Computed values

Crystal, System, Method, Result
the gas-phase ligand exchange SnH3Cl + AlH3 → SnH4 + AlH2Cl, -, ωB97X-D3(BJ), Al-Cl distance (new bond in the second product) 2.10 Å; Al-Cl Mayer bond order (new bond in the second product) 1.18; Hirshfeld charge on the Al in the second product 0.52 e
the product complex of the gas-phase ligand exchange MoO2(CH3)Cl + Al(CH3)3 → MoO2(CH3)2 + Al(CH3)2Cl, singlet, ωB97X-D3(BJ), Al-Cl distance (bond that the reaction forms) 2.29 Å; Al-Cl Mayer bond order (bond that the reaction forms) 0.59